ScFe6Ge6 (P6/mmm, No. 191) by r2SCAN+DMFT at 600 K with a fixed double counting => resistivity change with the assumed scattering rate scaled by 0.1 18 %, paramagnetic DMFT electronic thermal conductivity at 600 K 11.9 W/(m·K)